Calculations on O-site N in amorphous In-Ga mixed oxide ([In]:[Ga] = 2:1) (at an O site originally bonded to In at 2.08 Å, In at 2.14 Å, In at 2.15 Å, In at 2.40 Å) with HSE06 (remark: a learned potential made the glass; not checked against measurements, and a related check on crystals missed; a single hole may be bound too weakly; one site in one model) yield a correlation energy U including structural relaxation of 0.58 eV.